| Formula | Symmetry | Functional | Remark | Magnetic moment [Bohr magnetons per atom] |
|---|---|---|---|---|
| Li₂CoSi₃ | P6̄m2 | DFT (r2SCAN) | - | 0.00 |
| Li5Ni2F12 | C2 | r²SCAN+U | the magnetic order is undecided | 0.05 |